{"compound": "LaCrO3", "space_group": "R-3c", "method": "Boltzmann equation in r2SCAN+U", "remark": "without scattering by spins", "κL,max/κL,min at 600 K from the r²SCAN+U phonon BTE": 1.27, "minimum over directions of the lattice thermal conductivity κl at 600 K from Boltzmann transport using r2SCAN with a Hubbard U correction [W/(m·K)]": 1.96, "average κ_lat (r2SCAN+U, 600 K) [W/(m·K)]": 2.10}
{"compound": "VMgO3", "space_group": "Cmcm", "method": "Boltzmann equation in r2SCAN+U", "remark": "without scattering by spins", "κL,max/κL,min at 600 K from the r²SCAN+U phonon BTE": 1.47, "minimum over directions of the lattice thermal conductivity κl at 600 K from Boltzmann transport using r2SCAN with a Hubbard U correction [W/(m·K)]": 4.46, "average κ_lat (r2SCAN+U, 600 K) [W/(m·K)]": 5.64}